First-principles data

HSE06 at r2SCAN's lattice run on cubic diamond (carbon), (Mg(C)–C(i)) defect complex, -1 charge state, slightly distorted from Cs to C1 symmetry finished: ⟨d(C–C)⟩ over 2 C neighbors of the defect C = 1.532 Å